Within DFT (r2SCAN), NbAu8Al2 in C2/m is found to have a density of states at the Fermi level with spin-orbit coupling of 0.40 per eV per atom.

Within r2SCAN+U+rVV10, TlCdFe2I8 in P1 is found to have an electric field gradient V_zz at Tl of -8.11 ×10²¹ V/m², an asymmetry parameter of the electric field gradient at Tl of 0.24, an electric field gradient V_zz at Cd of -3.28 ×10²¹ V/m² and an asymmetry parameter of the electric field gradient at Cd of 0.58.

Within DFT (r2SCAN), MgFe2NiC in P4/mmm is found to have a resistivity–mean free path product along the worst axis of 21.8 ×10⁻¹⁶ Ω m².

Mg2Pd5Sn in Pbam was studied in DFT (r2SCAN), where its real permittivity ε′ at 633 nm equals -12 and its optical dielectric constant (imaginary part, 633 nm) equals 20.

CrFe2Ni in I-4m2 was studied in DFT (r2SCAN), where its average interband ε₂ between 800 and 2500 nm equals 36.

Rb2ThBr4F2 in C2/m was studied in r2SCAN+rVV10 shifted to the HSE06 gap, where its long-wavelength limit of the optical refractive index n_∞ equals 1.72, its optical dielectric constant equals 2.96, its RI at 589 nm equals 1.75, its optical anisotropy Δn in the long-wavelength limit equals 0.108, its birefringence at a wavelength of 589 nm equals 0.122 and its Abbe's number equals 36.

Ho3Ag4Sn4 in Immm was studied in DFT (r2SCAN), where its resistivity–mean free path product along the worst axis equals 65.5 ×10⁻¹⁶ Ω m².

Within DFT (r2SCAN), TiZn2Si in P4/mmm is found to have a volume per atom of 14 Å³/atom.

La2RhAgZn4 in Amm2 was studied in DFT (r2SCAN), where its unscreened Drude ħω_p equals 3.58 eV, its minimum unscreened plasma energy over polarizations equals 3.02 eV, its lowest plasmon energy equals 12.24 eV, its plasmonic figure of merit −ε′/ε″ at 633 nm equals 0.09, its total solar absorptance of an opaque surface equals 39 % and its visible light transmission (VLT) through a 10 nm film equals 23 %.

Ca6BiO8 in Fm-3m was studied in hybrid DFT (HSE06), where its maximum absolute site-projected moment within O spheres equals 0.13 μ_B and its maximum absolute site-projected moment within Bi spheres equals 0.13 μ_B.

Within DFT (r2SCAN), CaCu4S3 in Cmcm is found to have a shortest Cu–S bond length of 2.24 Å and a shortest Ca–S bond length of 2.91 Å.

Within DFT (r2SCAN), Mo2FeGaN in P4/mmm is found to have a N NQCC (absolute value) of 1.04 MHz and a highest zero-field quadrupole resonance frequency of the N nuclei of 0.780 MHz.

Within r2SCAN+rVV10, CsPbMgCl6 in P312 is found to have a shortest Mg–Cl bond length of 2.51 Å, a shortest Pb–Cl bond length of 2.71 Å and a shortest Cs–Cl bond length of 3.43 Å.

Ca3Fe3N5 in P-1 was studied in DFT (r2SCAN), where its bulk modulus B_0 equals 110 GPa.

Rb2TlAlF6 in Fm-3m was studied in DFT (r2SCAN), where its E_f equals -3.2 eV/atom.

Sc2Pt6Al15 in Cmcm was studied in DFT (r2SCAN), where its free-carrier plasma frequency equals 3.49 eV, its Fermi velocity v_F (rms) equals 4.94 ×10⁵ m/s, its λ × ρ_0 equals 21.9 ×10⁻¹⁶ Ω m², its smallest intraband plasma frequency equals 2.43 eV, its largest principal value of ω_p equals 3.92 eV and its resistivity–mean free path product along the best axis equals 17.9 ×10⁻¹⁶ Ω m².